DFT results

We ran PBE+D4 on Al$_2$O$_3$ [R3m, no. 160] (+2.4% uniaxial deformation along [0001]) and found that its hole effective mass m$_h$* harmonically averaged over directions is 0.772 m0, its E$_{strain}$ is 5.795 meV/atom and its axial stress under uniaxial loading (tensile positive) is 8.378 GPa.

When AgSn$_2$ [Fm$\bar{3}$m, no. 225] is calculated with MACE-MPA-0 (machine-learned potential), the enthalpy of formation is 0.02 eV atom⁻¹.

When ordered W$_{0.125}$Mo$_{0.875}$N [P$\bar{6}$m2, no. 187] (+0.5% uniaxial deformation along [0001]) is calculated with PBEsol, the V/N is 9.9 Å^3/atom.

We ran PBE on ordered Mg$_{0.2}$Zn$_{0.8}$O [R3m, no. 160] ((0001) in-plane biaxial strain of +1.5%) and found that its out-of-plane strain ε$_⊥$ for the (0001) orientation is -1.106 %.

We ran HSE03 on NiMn2SnO6 [R3] and found that its total magnetic moment per atom is 0.60 Bohr magnetons per atom.

We ran PBE+D3(BJ) on ordered WS$_{1.25}$Se$_{0.75}$ [Pm, no. 6] (Pm configuration, 35% heteroatomic pairs) and found that its cell parameter a is 5.539 Å, its b lattice parameter is 3.199 Å, its cell length c is 12.40 Å, its volumetric mass density is 8.556 g/cm³, its mean nearest-neighbor separation is 2.439 Å and its lattice parameter β (conventional cell) is 90.02 deg.

We ran PBEsol on PbSrF4 [R-3m] and found that its bulk elastic modulus is 75 GPa.

When InGa$_2$AlO$_6$ [R3, no. 146] ((0001) in-plane biaxial strain of +1%, no out-of-plane cell relaxation) is calculated with HSE06@PBE, the calculated E$_g$ (direct) is 3.895 eV.